Calculated properties

crystal  case  method  remark  critical defect concentration for a 10% drop in κ$_L$ at room temperature [cm^-3]  critical defect concentration for a 50% drop in κ$_L$ at room temperature [cm^-3]
3C-SiC  Ge-for-Si substitution, neutral charge state  r2SCAN + T-matrix and Boltzmann transport  this method missed its lab check; may not be converged in the phonon mesh  5.2e+18  1.2e+20